| crystal | system | method | remark | ⟨ICOHP⟩ of Cl–Zr bonds, added Cl bound to 1 Zr [eV] | mean ICOBI per Cl–Zr bond, added Cl with 1 Zr neighbours |
|---|---|---|---|---|---|
| hydroxylated monoclinic ZrO2(001) with 7.5 μ-OH per nm², after adsorbing 5.6 HCl/nm² | 1.07 nm² supercell | r2SCAN+rVV10 | a rebuilt layer, which a real surface needn't reach; from a provisional projection | -2.98 | 0.49 |